At the r²SCAN level, BiMnPtO6 in #102 shows an electrons per atom (filled shells, Bi 6s) of 1.2, a band centre from the Fermi level (filled shells, Bi 6s) of -9.71 eV, an electrons per atom (filled shells, Bi 6p) of 1.1, a band centre from the Fermi level (filled shells, Bi 6p) of -5.73 eV, an electrons per atom (filled shells, Mn 3d) of 4.9 and a band centre from the Fermi level (filled shells, Mn 3d) of -3.91 eV.
According to r2SCAN+rVV10, lead cyanamide (PbCN2) in #62 has a bulk modulus of 42 GPa.